DFT results

Calculations on alpha-Ga4GeO8 (C2/m) (temperature: 300) with Boltzmann equation in PET-MAD, on a structure that the potential relaxed and DFT didn't yield an isotropic average of the lattice thermal conductivity κ$_{l}$ at 300 K from MLP-based BTE calculations of 14.98 W/mK, a κ$_{L}$ along the highest-κ$_{L}$ direction (BTE, MLIP, 300 K) of 22.33 W/mK, a smallest eigenvalue of κ$_{lat}$ (ML potential, phonon BTE, T = 300 K) of 8.89 W/mK, a lattice thermal conductivity anisotropy ratio κ$_{max}$/κ$_{min}$ at 300 K (BTE, machine-learned potential) of 2.51, a MLIP-BTE average κ$_{lat}$ at 300 K with no isotope scattering of 15.16 W/mK and a mean ratio of phonon linewidth to phonon frequency at 300 K from the Boltzmann equation with MLIP force constants of 1.43 %.
With Boltzmann equation in PET-MAD, on a structure that the potential relaxed and DFT didn't, we obtain for PtSe (P42/mmc) (temperature: 300) an isotropic average of the lattice thermal conductivity κ$_{l}$ at 300 K from MLP-based BTE calculations of 38.91 W/mK, a κ$_{L}$ along the highest-κ$_{L}$ direction (BTE, MLIP, 300 K) of 41.60 W/mK, a smallest eigenvalue of κ$_{lat}$ (ML potential, phonon BTE, T = 300 K) of 33.54 W/mK, a lattice thermal conductivity anisotropy ratio κ$_{max}$/κ$_{min}$ at 300 K (BTE, machine-learned potential) of 1.24, a MLIP-BTE average κ$_{lat}$ at 300 K with no isotope scattering of 40.07 W/mK and a mean ratio of phonon linewidth to phonon frequency at 300 K from the Boltzmann equation with MLIP force constants of 0.30 %.
With Boltzmann equation in PET-MAD, on a structure that the potential relaxed and DFT didn't, we obtain for orthorhombic ZnSnN$_{2}$ (Pna2$_{1}$) (temperature: 300) an isotropic average of the lattice thermal conductivity κ$_{l}$ at 300 K from MLP-based BTE calculations of 46.24 W/mK, a κ$_{L}$ along the highest-κ$_{L}$ direction (BTE, MLIP, 300 K) of 48.36 W/mK, a smallest eigenvalue of κ$_{lat}$ (ML potential, phonon BTE, T = 300 K) of 43.38 W/mK, a lattice thermal conductivity anisotropy ratio κ$_{max}$/κ$_{min}$ at 300 K (BTE, machine-learned potential) of 1.11, a MLIP-BTE average κ$_{lat}$ at 300 K with no isotope scattering of 53.26 W/mK and a mean ratio of phonon linewidth to phonon frequency at 300 K from the Boltzmann equation with MLIP force constants of 0.45 %.
Calculations on triclinic Y$_{3}$CuO$_{6}$ (P-1) (temperature: 300) with Boltzmann equation in PET-OMat, on a structure that the potential relaxed and DFT didn't yield an isotropic average of the lattice thermal conductivity κ$_{l}$ at 300 K from MLP-based BTE calculations of 5.73 W/mK, a κ$_{L}$ along the highest-κ$_{L}$ direction (BTE, MLIP, 300 K) of 6.31 W/mK, a smallest eigenvalue of κ$_{lat}$ (ML potential, phonon BTE, T = 300 K) of 5.21 W/mK, a lattice thermal conductivity anisotropy ratio κ$_{max}$/κ$_{min}$ at 300 K (BTE, machine-learned potential) of 1.21, a MLIP-BTE average κ$_{lat}$ at 300 K with no isotope scattering of 5.73 W/mK and a mean ratio of phonon linewidth to phonon frequency at 300 K from the Boltzmann equation with MLIP force constants of 3.54 %.
Calculations on cubic Mg$_{3}$VO$_{4}$ (Pm-3m) (temperature: 300) with Boltzmann equation in PET-OMat, on a structure that the potential relaxed and DFT didn't (remark: without scattering by spins) yield an isotropic average of the lattice thermal conductivity κ$_{l}$ at 300 K from MLP-based BTE calculations of 26.93 W/mK, a κ$_{L}$ along the highest-κ$_{L}$ direction (BTE, MLIP, 300 K) of 26.93 W/mK, a smallest eigenvalue of κ$_{lat}$ (ML potential, phonon BTE, T = 300 K) of 26.93 W/mK, a lattice thermal conductivity anisotropy ratio κ$_{max}$/κ$_{min}$ at 300 K (BTE, machine-learned potential) of 1.00, a MLIP-BTE average κ$_{lat}$ at 300 K with no isotope scattering of 27.92 W/mK and a phonon thermal conductivity along a at 300 K from the BTE with MLIP force constants of 26.93 W/mK.
With Boltzmann equation in PET-MAD, on a structure that the potential relaxed and DFT didn't, we obtain for MgAl2O4 (Fd-3m) (temperature: 300) an isotropic average of the lattice thermal conductivity κ$_{l}$ at 300 K from MLP-based BTE calculations of 33.24 W/mK, a κ$_{L}$ along the highest-κ$_{L}$ direction (BTE, MLIP, 300 K) of 33.24 W/mK, a smallest eigenvalue of κ$_{lat}$ (ML potential, phonon BTE, T = 300 K) of 33.24 W/mK, a lattice thermal conductivity anisotropy ratio κ$_{max}$/κ$_{min}$ at 300 K (BTE, machine-learned potential) of 1.00, a MLIP-BTE average κ$_{lat}$ at 300 K with no isotope scattering of 34.10 W/mK and a mean ratio of phonon linewidth to phonon frequency at 300 K from the Boltzmann equation with MLIP force constants of 0.79 %. Experimentally, it has a thermal conductivity of 15.1 W/(m K) (spinel, ceramic).
Calculations on rhombohedral Ba$_{3}$SrGa$_{3}$Al$_{3}$O$_{12}$Te (R3) (temperature: 300) with Boltzmann equation in PET-MAD, on a structure that the potential relaxed and DFT didn't yield an isotropic average of the lattice thermal conductivity κ$_{l}$ at 300 K from MLP-based BTE calculations of 1.33 W/mK, a κ$_{L}$ along the highest-κ$_{L}$ direction (BTE, MLIP, 300 K) of 1.59 W/mK, a smallest eigenvalue of κ$_{lat}$ (ML potential, phonon BTE, T = 300 K) of 1.20 W/mK, a lattice thermal conductivity anisotropy ratio κ$_{max}$/κ$_{min}$ at 300 K (BTE, machine-learned potential) of 1.33, a MLIP-BTE average κ$_{lat}$ at 300 K with no isotope scattering of 1.33 W/mK and a mean ratio of phonon linewidth to phonon frequency at 300 K from the Boltzmann equation with MLIP force constants of 3.26 %.
Calculations on Y3Cu2AuTe6 (P31m) (temperature: 300) with Boltzmann equation in PET-MAD, on a structure that the potential relaxed and DFT didn't yield an isotropic average of the lattice thermal conductivity κ$_{l}$ at 300 K from MLP-based BTE calculations of 0.89 W/mK, a κ$_{L}$ along the highest-κ$_{L}$ direction (BTE, MLIP, 300 K) of 0.96 W/mK, a smallest eigenvalue of κ$_{lat}$ (ML potential, phonon BTE, T = 300 K) of 0.76 W/mK, a lattice thermal conductivity anisotropy ratio κ$_{max}$/κ$_{min}$ at 300 K (BTE, machine-learned potential) of 1.26, a MLIP-BTE average κ$_{lat}$ at 300 K with no isotope scattering of 0.89 W/mK and a mean ratio of phonon linewidth to phonon frequency at 300 K from the Boltzmann equation with MLIP force constants of 4.16 %.